the Fe-Pt-Ni compound FePtNi₂ (F222, no. 22) was studied in GGA-PBEsol, where its density of states within about 0.4 eV of the Fermi level equals 1.061 states/eV per atom, its spin polarisation near the Fermi level equals -34.65 % and its largest spin moment on one atom equals 2.904 μB.

Within r²SCAN, Li₅H₄F (R-3m, no. 166) is found to have a density of 1.193 g/cm³, a mean distance to the nearest neighbour of 1.999 Å, a lattice constant a of 2.829 Å, a lattice constant c of 34.77 Å and a mean distance from the Li site to its 6 nearest neighbours of 2.003 Å.